Computed values

Calculations on K2PdAs2S5 (Cmcm, orthorhombic) with HSE yield a theoretical E_g of 1.94 eV.
With r²SCANh, we obtain for Mg2CdSb2 (Ibca, orthorhombic) a total magnetic moment per atom of 0.00 Bohr magnetons per atom.
With GGA-PBEsol, we obtain for Ti2Ir3Ga (C2/m, monoclinic) a ρ_calc of 14.32 g/cm3, a formation energy ΔE_cp relative to the most competing phases of 12 meV atom⁻¹ and an electronic DOS g(E_F) of 0.26 per eV per atom.
Calculations on As23Se2S24Br23 (P1, triclinic) (no spin) with HSE06+D3 yield a ρ_calc of 4.26 g/cm3.
Calculations on Ba4Bi2Se (I-42d, tetragonal) with DD-r²SCANH with spin-orbit coupling yield a theoretical E_g of 1.15 eV.
Calculations on YMg5Si (P4/nmm, tetragonal) with r²SCAN yield a total magnetic moment per atom of 0.00 Bohr magnetons per atom.
With r²SCAN, we obtain for CaTa8O18F6 (Pmmm) a shear modulus of 80 GPa and a Young's modulus of elasticity of 188 GPa.
With r²SCAN, we obtain for Ag15Hg(AsO4)(SO4)3Te4 (R3, rhombohedral) an optical dielectric constant calculated with r2SCAN of 7.51.
With r²SCAN+D4, we obtain for the ScTe3 (0001) surface (P-3m1, trigonal) an ionization potential of 5.69 eV.
With r²SCAN, we obtain for the Cu7Si2 (001) surface (C2/c, monoclinic) (slab: large) a hydrogen adsorption energy calculated with the r²SCAN functional of 0.23 eV.
Calculations on the Zr2CrAl3 (01-12) surface (R-3m, rhombohedral) with r²SCAN yield a surface energy of 1.95 J/m².
Calculations on the Eu2RuH6 (111) surface (Fm-3m, cubic) with r²SCAN+rVV10 yield a surface energy of 0.72 J/m².
With r²SCAN+rVV10, we obtain for MgSnSe3 (Fddd, orthorhombic) an atomic volume of 24.6 Å³ per atom.
With r²SCAN, we obtain for NbMo3B5 (I41/amd) an atomic volume of 9.9 Å³ per atom.
With r²SCAN, we obtain for Pb3Ir4O14 (R-3m) a largest site-resolved magnetic moment of 0.23 μ_B, a saturation magnetisation μ_0M_s of 0.07 T, a magnitude of the spin polarization at the Fermi level of 47 % and an E(lowest non-FM order) − E(FM) of 5 meV per magnetic atom.
With HSE, we obtain for Be2GeTe4 (I-42m) a theoretical E_g of 0.55 eV.
Calculations on H in an interstitial position (H_i) in Ti2Ge3As (Cmcm, orthorhombic) with r²SCAN (remark: in a cell of 24 atoms) yield a binding energy E_b of one inserted H atom of -0.63 eV and a V(host + one H atom) − V(host) of 3.8 Å3.
With r²SCAN, we obtain for the (110) surface of YNiIn2 (I4mm) a r2SCAN molecular adsorption energy of CH4 of -0.19 eV.
Calculations on Zn2SiO4 phase II with r²SCAN yield an energy gain upon hole self-trapping of 0.47 eV and an ε_STH − ε_VBM of 1.42 eV.
Calculations on Li2ZnGaAlS5 (C222) with r²SCAN+rVV10 yield a total magnetic moment per atom of 0.00 Bohr magnetons per atom.
With HSE, we obtain for CsGaPo2 (I4/mcm, tetragonal) (elements: metals) (remark: another defect is cheaper) a lowest formation energy of an A_B + B_A antisite defect pair of 3.08 eV.
With r²SCAN, we obtain for the Ca4Cd3ZnHf8O24 (010) surface (Pm, monoclinic) a surface energy of 1.30 J/m².
Calculations on Tm2V2O7 (P21) with r²SCAN+U yield a B_0 of 182 GPa.
Calculations on SrNdGaO4 (Pna2_1, orthorhombic) with r²SCAN yield an E_f of -2.95 eV atom⁻¹.
Calculations on the GdAl2 (210) surface (Fd-3m, cubic) with r²SCAN yield a surface energy of 1.44 J/m².
With G0W0 from r²SCAN, we obtain for PbTiSnO6 (Pca2_1, orthorhombic) a bandgap calculated with G0W0 of 2.52 eV.
Calculations on La3CuO6 (P2/m, monoclinic) with r²SCAN+U+rVV10 yield an E_f of -3.02 eV atom⁻¹.
With r²SCAN, we obtain for U4Zr5C9 (P-31m) (remark: the magnetic order is undecided) a largest site-resolved magnetic moment of 0.85 μ_B, a saturation magnetisation μ_0M_s of 0.05 T, a magnitude of the spin polarization at the Fermi level of 4 % and an E(lowest non-FM order) − E(FM) of -17 meV per magnetic atom.
Calculations on Pb4CdSe5 (R-3m, rhombohedral) with r²SCAN+rVV10 yield an E_f of -0.66 eV atom⁻¹.
Calculations on the YSi2 (11-20) surface (P6/mmm, hexagonal) with LDA yield a surface energy of 0.82 J/m².
With r²SCAN+U+rVV10, we obtain for Cu2B2O5 (C2/m, monoclinic) an atomic volume of 9.8 Å³ per atom.
Calculations on NaIr5Zn2Al2As (I4/mmm) with r²SCAN yield a total magnetic moment per atom of 0.00 Bohr magnetons per atom.